amorphous Al2O3 between Mo(110) electrodes with 6.2 more O per nm², H on O's site (1.0 Å outside the electrode's outer plane; nearest its centre are H at 0.0 Å, Mo at 1.9 Å and Mo at 2.0 Å) in a stack by PBEsol on r2SCAN geometries (remark: atoms' shifts narrowly missed their lab check; one small model of the interface; the stack has a lower, rebuilt form) -> initial-state Mo 3d binding energy shift due to the defect, for a single atom 3.3 Å from the defect centre 0.00 eV, initial-state Al 2p binding energy shift due to the defect, for a single atom 3.4 Å from the defect centre 0.07 eV, initial-state Mo 3d binding energy shift due to the defect, for a single atom 3.6 Å from the defect centre -0.01 eV, initial-state O 1s binding energy shift due to the defect, for a single atom 3.6 Å from the defect centre -0.02 eV